[r2SCAN+U] triclinic Na5Mn2C2O14P2 (P-1): shear modulus G = 22 GPa, E-modulus = 59 GPa
[r2SCAN] monoclinic MoGdO4Cl (C2/m): shear modulus G = 21 GPa, E-modulus = 58 GPa
[r2SCAN] hexagonal BaSn3O4 (barium tin oxide) (P-62c): shear modulus G = 23 GPa, E-modulus = 58 GPa
[PBEsol] rhombohedral Sr2Rh3Zn intermetallic (R-3m): shear modulus G = 39 GPa, E-modulus = 103 GPa
[r2SCAN] orthorhombic Fe5Zn3 intermetallic (Cmmm): shear modulus G = 51 GPa, E-modulus = 136 GPa
[r2SCAN] Cu3Au-type SnNi3: shear modulus G = 86 GPa, E-modulus = 223 GPa
[r2SCAN] orthorhombic La5Sn2Te2 (lanthanum tin telluride) (Cmce): shear modulus G = 24 GPa, E-modulus = 62 GPa
[r2SCAN] monoclinic Ta11MoSi24 (tantalum molybdenum silicide) (C2): shear modulus G = 157 GPa, E-modulus = 372 GPa
[r2SCAN] trigonal Pt2Al3 intermetallic (P-3m1): shear modulus G = 86 GPa, E-modulus = 220 GPa
[r2SCAN+rVV10] tetragonal LiTaWO6 (lithium tantalum tungsten oxide) (P-42_1m): shear modulus G = 73 GPa, E-modulus = 184 GPa
[r2SCAN] trigonal HgNi2Se3 (mercury nickel selenide) (P-3m1): shear modulus G = 23 GPa, E-modulus = 61 GPa
[r2SCAN] rhombohedral CuGeAsS (R3m): shear modulus G = 40 GPa, E-modulus = 101 GPa
[r2SCAN] monoclinic Y2Ge2O7 (C2/m): shear modulus G = 50 GPa, E-modulus = 133 GPa
[r2SCAN+D4] CdSiAsP (Cc): shear modulus G = 38 GPa, E-modulus = 99 GPa
[r2SCAN+rVV10] monoclinic ordered In0.5Ga0.5AlO3 (C2/c): shear modulus G = 66 GPa, E-modulus = 168 GPa
[r2SCAN+rVV10] orthorhombic HgBaGeTe4 (Ama2): shear modulus G = 12 GPa, E-modulus = 32 GPa
[r2SCAN+rVV10] tetragonal LaSb (lanthanum antimonide) (P4/mmm): shear modulus G = 15 GPa, E-modulus = 41 GPa
[r2SCAN] orthorhombic Sc3CuO (scandium copper oxide) (Cmcm): shear modulus G = 54 GPa, E-modulus = 140 GPa
[r2SCAN+rVV10] CrB-type AlHf: shear modulus G = 83 GPa, E-modulus = 205 GPa
[r2SCAN+U] tetragonal Mo8VSc7Ba16O48 (I4/mmm): shear modulus G = 93 GPa, E-modulus = 233 GPa
[r2SCAN] eta-Cu3Ti3O: shear modulus G = 83 GPa, E-modulus = 215 GPa
[r2SCAN] monoclinic Cs2Ti5O11 (cesium titanium oxide) (C2/m): shear modulus G = 24 GPa, E-modulus = 62 GPa
[r2SCAN] cubic YHf3Ir2 intermetallic (Fd-3m): shear modulus G = 36 GPa, E-modulus = 99 GPa
[r2SCAN+U+rVV10] WMo7Br16Cl8 (Cm): shear modulus G = 5 GPa, E-modulus = 14 GPa
[r2SCAN] tetragonal FeCoAl2 intermetallic (P4/mmm): shear modulus G = 108 GPa, E-modulus = 254 GPa
[r2SCAN] orthorhombic LiTaO3 (lithium tantalum oxide) (Pnma): shear modulus G = 77 GPa, E-modulus = 179 GPa [experiment: LiTaO3 (R3c): Young's modulus 200 GPa (approximate value); LiTaO3 (trigonal, R3c): shear modulus 92.02 GPa (298 K, Hill average of single-crystal elastic constants)]
[r2SCAN+rVV10] monoclinic Na3Sn4S8 (sodium tin sulfide) (C2/m): shear modulus G = 22 GPa, E-modulus = 55 GPa
[r2SCAN+D4] TeF4 (P212121): shear modulus G = 10 GPa, E-modulus = 25 GPa
[r2SCAN+rVV10] orthorhombic FeBiO3: shear modulus G = 74 GPa, E-modulus = 197 GPa
[r2SCAN] BaCoN (Pnma): shear modulus G = 23 GPa, E-modulus = 60 GPa
[r2SCAN] cubic C (Fd-3m): shear modulus G = 548 GPa, E-modulus = 1171 GPa [experiment: shear modulus 540 GPa (diamond), Young's modulus 1000 GPa (diamond)]
[r2SCAN] Fe8Ni (I4/mmm): shear modulus G = 82 GPa, E-modulus = 213 GPa